Simulation summary

We ran HSE06 on a C dangling bond (backed by three C, a C on a Si site of the top layer) with added Cl near the interface of SiO2 on the polar faces of 4H-SiC (model 4) (1.1 Å deep in 4H-SiC, interface 1, Si-face (0001) 4H-SiC/SiO<sub>2</sub>) (remark: one site in one model) and found that its net spin moment, q = 0 is 0.00 μB, its shortest bond length of the Cl atom, to C, charge state 0 is 1.794 Å and its IAO charge on the chlorine atom (q = 0) is -0.03 e.